Calculated properties

Compound; Symmetry; Case; Functional; Remark; Result
m-HfO2; -; Si-N pair (Si_Hf–N_O), charge +2, spin 1/2, on the O site with 3 Hf at a mean 2.08 Å, about C1 symmetry, nucleus: O with 1 Si at 1.71 Å and 2 Hf at 2.15 to 2.19 Å, 2.38 Å from the atom with the most spin; r2SCAN on HSE06 geometries; -; "¹⁷O quadrupolar coupling constant CQ -3.63 MHz; spin density integrated over the atom's Voronoi cell 0.043 electrons"
fcc Cu(111) / AlAu2-terminated P21/m AuAl(101) junction; -; lower crystal first, 11:2 ratio of surface cells, max. strain 2.1%, 7° between close-packed directions of adjacent crystals; r²SCAN; an idealized interface; "electrons lost per unit area by the lower Cu (Bader analysis, negative if gained) -0.8 e/nm²; Q_Bader/A of the upper AuAl 0.8 e/nm²"
a-Si4O5N2; -; one CO2 molecule, static, min.-energy site, 1 cell, d(center–nearest atom) = 2.7 Å in pristine glass, min. contact d(C···O) = 2.74 Å; r2SCAN+rVV10; "a learned potential made the glass; for the intact gas, which may also react with the glass"; "7th highest harmonic frequency of the guest (host atoms fixed) 110 cm⁻¹; 8th highest harmonic frequency of the guest (host atoms fixed) 100 cm⁻¹; 9th highest harmonic frequency of the guest (host atoms fixed) 70 cm⁻¹"
electron-impact ion-pair formation from gas-phase Ir(NO) giving NO⁺ + Ir⁻; -; -; ωB97M-V//ωB97X-D3(BJ); "not checked against measurements; includes a large, rough spin-orbit shift"; reaction threshold energy from thermochemistry at 0 K 10.14 eV
Mo3Al; Pm-3n; (111) surface, outer planes as cut: Mo3/Al/Mo3/Al at depths of 0.0/0.7/1.4/2.1 Å; RPBE//rev-vdW-DF2; not checked against measurements; surface energy σ (at mid-range chemical potentials) 3.0 J m⁻²
tetragonal rutile SnO2; -; N-F pair (N_O–F_O), most stable geometry for each charge state; HSE; "the supercell may bias an open shell's anisotropy; not checked against measurements"; "ε(+1/0) − E_VBM at ΔV/V = -1.5% (hydrostatic) 1.897 eV; ε(+1/0) − E_VBM at ΔV/V = +1.5% (hydrostatic) 1.901 eV; ε(+1/0) − E_VBM at -2% biaxial (001) strain 1.917 eV; ε(+1/0) − E_VBM at +2% biaxial (001) strain 1.883 eV; ε(+1/0) − E_VBM under [100] uniaxial stress at -1% strain 1.904 eV; ε(+1/0) − E_VBM under [100] uniaxial stress at +1% strain 1.900 eV"
gaseous MoH5; -; name: molybdenum pentahydride; binary-encounter-Bethe (BEB) theory on Hartree-Fock orbitals with an ωB97M-V threshold; "not checked against measurements; Hartree-Fock's electronic state may differ from DFT's"; "peak value of the total electron ionisation cross-section Q_ion 7.55 Å²; energy of the electron-impact ionisation cross-section maximum 66 eV"
SiOCH, modeled as methylated amorphous SiO2 with 2.8 Si-CH3 and 1.4 OH per nm²; -; reaction O-H* + WF6 → O-WF5* + HF, 1.45 nm² supercell; rev-vdW-DF2//r2SCAN+rVV10; "r2SCAN+rVV10 missed its lab check on barriers; one patch of a glass that a learned potential made; the slab may have a lower form"; "activation barrier relative to the adsorbed state 0.91 eV; apparent barrier (transition state vs. separated reactants) 0.53 eV"
adsorbed NHNH on Rh(111); -; -; detailed balance with unit sticking on r2SCAN+rVV10//rev-vdW-DF2; "the same calculation in rev-vdW-DF2 missed its lab check on binding energies; the slab's lower magnetic state isn't used"; "log10 k_des (s⁻¹) at 200 °C -6.4; log10 k_des (s⁻¹) at 300 °C -2.3; log10 k_des (s⁻¹) at 400 °C 0.5"
GaN in the flat-layer P6_3/mmc-type hexagonal structure (planarity imposed), with Mg on 8.33% and Hf on 8.33% of cation sites; -; fully relaxed, single Ga40Mg4Hf4N48 SQS; HSE06 on r2SCAN+rVV10 geometries; not checked against measurements; "valence band top measured from that of the wurtzite phase, using anion alignment 0.54 eV; ΔCBM vs. wurtzite, anion alignment -0.01 eV"
a Ge dangling bond (backed by two Si and one Ge) near the interface of SiO2 on relaxed Si0.75Ge0.25(001); -; 1.4 Å into the Si0.75Ge0.25 from interface 1, total charge 0, reaction: Ge• + H2 → Ge-H + H; r2SCAN + harmonic transition-state theory; "one path at one site in one model; the released atom ends up bonded, not free; the reactants have a lower arrangement; only H's modes are counted; no tunnelling; the same calculation in HSE06 missed its lab check"; "forward H/D kinetic isotope effect at 125 °C 5.0; forward H/D kinetic isotope effect at 400 °C 2.9"
GaF3(01-12) with a single GaF3 unit added; -; added Ga atom (originally bonded to 6 F) carrying 3 Cl (the surface has 3 F fewer), 2.01 nm² surface cell; r2SCAN+rVV10; -; "atomic charge of Ga from Bader analysis 1.86 e; combined Bader charge of the ligands -1.58 e; outward shift of the Ga atom 0.35 angstrom; d_min(Ga–surface) 1.90 angstrom; remaining back-bond count of the Ga atom to the surface 2"